Simulation summary

DD-PBE0 on HSE06 geometries gives the gold–fluorine complex (Au_Si–F_i) in diamond cubic silicon (charge +1, spin 1/2, about Cs symmetry, nucleus: Si with 4 Si at 2.34 to 2.35 Å, 3.72 Å from the atom with the most spin) (remark: the isotropic part lacks core polarization) a ²⁹Si isotropic hyperfine coupling constant of -36.3 MHz and a ²⁹Si anisotropic HFCC A_aniso (A∥ = A_iso + 2A_aniso) of -6.77 MHz.

r2SCAN on r2SCAN+rVV10 geometries predicts that a C atom (bonded to 2 H and 2 C; C-C 1.52 Å) of gaseous butanal (isolated molecular species) has a C Bader charge (ground state) of 0.07 e and a final-state Bader charge of C, including the core-hole charge of -1.10 e.

PBEsol gives Cl substituting for Ir at the Σ5 (310)[001] symmetric tilt grain boundary in IrAl with the CsCl structure (1 solute atom per 0.85 nm²) (remark: not checked against measurements) an E_seg at the most stable segregation site, relative to a substitutional site in bulk IrAl (negative if bound) of -1.98 eV.

r2SCAN+rVV10 gives Hf0.5Zr0.5O2 in the polar orthorhombic Pca2_1 structure doped with Ge at 3.12% of cation sites and containing uncompensated O vacancies at 1.56% of O sites (fully relaxed (zero stress), one Zr16Hf15GeO63 SQS realization, single ferroelectric domain, Voigt axes 1 ∥ long lattice vector and 3 ∥ P counted from fluorite) (remark: not checked against measurements) an elastic stiffness constant C11 of 370 GPa, an elastic stiffness constant C22 of 373 GPa, an elastic stiffness constant C33 of 363 GPa, an elastic stiffness constant C23 of 117 GPa, an elastic stiffness constant C13 of 103 GPa and an elastic stiffness constant C12 of 138 GPa.

r2SCAN+rVV10 predicts that vacancy-compensated Mg-doped Pca2₁ HfO2, Mg on 3.12% of cation sites and vacancies on 1.56% of O sites (Hf31MgO63 SQS (one configuration), (111) film, in-plane strain -1% biaxial, single domain, long axis labelled 1, polarization axis labelled 3 with its sense taken from the fluorite parent) (remark: not checked against measurements) has an elastic stiffness constant C44 of 94 GPa, an elastic stiffness constant C55 of 95 GPa and an elastic stiffness constant C66 of 135 GPa.

CCSD(T)//ωB97X-D3(BJ) gives dissociative electron attachment to gas-phase MoO2FCl yielding O⁻ and MoOFCl (remark: not checked against measurements; some of this molecule's thresholds have a large triples correction) a thermochemical threshold at 0 K of 4.89 eV.

optB88-vdW//r2SCAN+rVV10 gives the reaction HfCp(NMe2)3 → C11H22HfN3* + H* (by C-H scission; HfCp(NMe2)3 = (cyclopentadienyl)tris(dimethylamido)hafnium) at a full inhibitor layer of (dimethylamino)trimethylsilane (bound by SiMe3(NMe2) → SiC5H14N* + ½ H2; 1.9 per nm²), less one molecule per cell, on Ru (0001), bare (in-plane cell area 1.57 nm²) (remark: not checked against measurements) an E_TS relative to the separated reactants of -1.35 eV, a surface reaction barrier starting from the adsorbed state of 0.51 eV, a ΔE‡ shift of the TS level by the inhibitor (inhibited − uninhibited, best site on each) of 0.82 eV and a reaction energy from the separated reactants to the adsorbed products of -2.18 eV.

HSE06 on r2SCAN geometries gives an In atom (bonded to 6 O; to 5 O without the defect; 2.81 Å from the defect) at interstitial H (charge -1; as a hydroxyl; nearest metals In at 2.6 Å, In at 2.6 Å, In at 2.7 Å, Ga at 2.8 Å and In at 2.8 Å) in In-Ga-Zn oxide (amorphous, 2:2:1 metal atomic ratio) (remark: such values missed their lab check, which had only other elements; a learned potential made the glass; it may ionize in a larger cell; metals trap two of the electrons, and in HSE06 such forms are almost never as stable as charge +1; the sign means little, as η is near 1) a ¹¹⁵In quadrupolar coupling constant C_Q of 238 MHz.

detailed balance with unit sticking on RPBE//rev-vdW-DF2 gives surface-bound Br atom on Si-terminated Mo5Si3(110) (remark: the same calculation in rev-vdW-DF2 missed its lab check on binding energies) a log10 k_des(200 °C) in s⁻¹ of -16.2, a log10 k_des(300 °C) in s⁻¹ of -10.9 and a log10 k_des(400 °C) in s⁻¹ of -7.2.

r2SCAN+rVV10 gives the reaction SiH3CH3(g) → SiH2CH3* + H* (dissociative adsorption; SiH2CH3 goes to the Sb atom and H to the Si atom) at the two atoms of one dimer (bare Si and bare Sb) on clean Si(001)-2×1 (2.36 nm² cell) (remark: this method missed its lab check on barriers) a barrier height referenced to the adsorbed state of 0.69 eV, an E_TS relative to separated reactants of 0.28 eV, a reverse reaction barrier of 1.18 eV and a maximum uphill energy along the reaction pathway, from any state to any later one of 0.69 eV.

rev-vdW-DF2//r2SCAN+rVV10 gives the etch step *WOF + *F → WOF2(g) (the W is an adatom, and takes F from the terrace) on W(110) with 8.0 F per nm² on its terrace (1.13 nm² cell) (remark: not checked against measurements; a higher saddle may lie on the way; other bonds change too; the saddle may be that of another motion) a barrier height of 0.81 eV.

r2SCAN+rVV10 predicts that TiO2 (rutile phase, 8-f.u. supercell, 1 Ti replaced with Hf) (pseudomorphic (110) film on RuO2, Cm symmetry, referred to the ideal rutile axes with a ≤ b) (remark: not checked against measurements; functionals disagree on how polar it is; for one orientation of the dopants; its symmetry isn't settled; undoped rutile TiO2 comes out much too soft; includes local shifts around the defects) has an average a-axis polar displacement of titanium atoms of 0.012 Å, a site-averaged Ti polar displacement δ_b of 0.012 Å and a polar displacement parallel to c averaged over titanium sites of 0.037 Å.

r2SCAN+rVV10 predicts that a free-standing (001) film of 6 cation layers cut from β (C2/m) Ga2O3 (indexed on a 12.2 × 3.0 × 5.8 Å cell, 2×1 cell, with 1 NH3 taken up on each face per 37 Å² cell) (remark: not checked against measurements) has a Δd_1,2/d_bulk (cation layers counted from the surface, average of both surfaces) of 0.3 %, a Δd_2,3/d_bulk (cation layers counted from the surface, average of both surfaces) of 0.0 % and a Δd_3,4/d_bulk (cation layers counted from the surface, average of both surfaces) of -0.2 %.

ωB97M-V//r2SCAN+rVV10 predicts that the reaction O-Ru(C5H5)(CO)2* + H2O → O-Ru(OH)(CO)2* + CpH (co-reactant's ligand exchange; following O-H* + RuCpEt(CO)2 → O-Ru(C5H5)(CO)2* + C2H6; the grafted Ru is bonded to one O of the surface) on α-cristobalite SiO2(101) with 4.9 single Si-OH groups per nm² (in-plane supercell area 1.63 nm²) (remark: r2SCAN+rVV10 missed its lab check on barriers) has a barrier height referenced to the adsorbed state of 2.22 eV, an E_TS relative to separated reactants of 1.57 eV, a backward barrier from the adsorbed products of 0.58 eV and an overall barrier height, largest energy difference between any state and a later, higher one, counting desorption of 3.36 eV.

ωB97M-V without VV10//ωB97X-D3(BJ) predicts that gaseous BH(OiPr) (name: hydrido(isopropoxo)boron) has an electric dipole moment of 2.05 D.

r2SCAN gives a Zn atom (bonded to 5 O; 2.93 Å from the defect) at interstitial H (charge +1; as a hydroxyl; nearest metals Ga at 2.4 Å, Zn at 2.4 Å, Zn at 2.4 Å, Zn at 2.7 Å and Zn at 2.9 Å) in amorphous Ga-Zn oxide (Ga:Zn = 1:2) (remark: not checked against measurements; a learned potential made the glass; includes a lasting rearrangement of the glass; without the cell's charged background, about 0.2 eV higher per unit of positive charge; with the core hole its sign may differ) an initial-state Zn 1s core-level binding energy shift relative to the Zn average in the defect-free film of 0.10 eV and an initial-state Zn 1s core-level binding energy shift relative to the same atom in the defect-free structure of 0.10 eV.

r2SCAN molecular dynamics gives one impact of a neutral 6.8 eV Xe atom on clean (111)-oriented platinum surface (approach at 45° from perpendicular, extrapolated incoming path passing two first-layer Pt atoms at 0.44 and 1.89 Å, target temperature 0 K, depth increasing inward from the highest host atom) (remark: one trajectory, not a mean) a potential energy gained by the system at time 130.1 fs of 2.82 eV, a potential energy gained by the system at time 136.1 fs of 2.75 eV, a potential energy gained by the system at time 194.8 fs of 1.90 eV, a potential energy gained by the system at time 222.9 fs of 1.87 eV, a potential energy gained by the system at time 251 fs of 2.00 eV and a potential energy gained by the system at time 307.3 fs of 1.34 eV.

harmonic transition-state theory on optB88-vdW//rev-vdW-DF2 gives the reaction cyclo[C(C)CCHCHCH]* → CCHCHCHCC* on Ir(111) (remark: the same calculation in rev-vdW-DF2 missed its lab check on barriers) a log₁₀ of the forward rate constant k_f (s⁻¹) at 200 °C of 4.3, a log₁₀ of the forward rate constant k_f (s⁻¹) at 300 °C of 6.0, a log₁₀ of the forward rate constant k_f (s⁻¹) at 400 °C of 7.2 and a decadic logarithm of the backward rate coefficient in s⁻¹ at 300 °C of 2.3.

r2SCAN+rVV10 gives polar orthorhombic (Pca21) Hf0.5Zr0.5O2 with Mg on 3.12% of the cation sites and compensating vacancies on 1.56% of the O sites ((111) film at +2% biaxial strain, one quasi-random Zr16Hf15MgO63 cell, uniform polarization reversal with the polar and spacer layers swapping roles) (remark: this method missed its lab check; another path to the same state is lower; real films switch at far lower fields) a homogeneous-switching coercive field from the path's steepest slope, forward of 13.3 MV/cm and a homogeneous-switching coercive field from the path's steepest slope, backward of 11.7 MV/cm.

r2SCAN+rVV10 gives hydroxylated monoclinic HfO2(001), with 7.6 bridging OH per nm², after adsorbing 5.7 HF per nm² (1.05 nm² cell) (remark: a rebuilt layer, which a real surface needn't reach) a mean QTAIM (Bader) atomic charge in the starting surface, surface Hf subsequently bonded to 1 added F of 2.70 e, a mean Bader charge of surface Hf bonded to 1 added F, after modification of 2.77 e, a mean Hf–O back-bond length before modification, for back bonds that stay intact, surface Hf bonded to 1 of the added F of 2.129 Å and an average backbond length to O after the modification for surface Hf bound to 1 of the added F (intact backbonds only) of 2.160 Å.

ωB97X-D3(BJ) gives gaseous Sb(iPr)Cl2⁻ (doublet, anion of: dichloro(isopropyl)antimony) a center–ligand internuclear distance R(Sb–C) of 2.173 Å, a min. Sb-Cl distance (centre to ligand) of 2.612 Å, a longest Sb(center)–Cl(ligand) distance of 2.619 Å, a C–Sb–Cl valence angle of 87 deg and an angle Cl-Sb-Cl of 173 deg.

PBE0-D3(BJ)//ωB97X-D3(BJ) gives the product complex of the gas-phase reaction Si(CH3)3(N(CH3)2) + HOSiH2OSiH2OH → Si(CH3)3(OSiH2OSiH2OH) + HN(CH3)2 (singlet; second reactant: a molecular model of a pair of neighbouring silanols; surface modeled: silica) (remark: not checked against measurements) an enthalpy change from the free reactants at 298 K of -126.3 kJ mol⁻¹.

r2SCAN-D4//ωB97X-D3(BJ) predicts that the gas-phase dissociation MgCp(NCO) → MgCp + NCO (remark: not checked against measurements) has a BDE(0 K) of 4.70 eV.

r2SCAN+rVV10 gives Au(111) with adsorbed SiCl4 and no other surface species or termination layer (not dissociated, surface concentration 0.86E14 cm-2) (remark: this method missed its lab check; the real surface's reconstruction is left out) an E_ads (negative for stable adsorption) of -0.56 eV.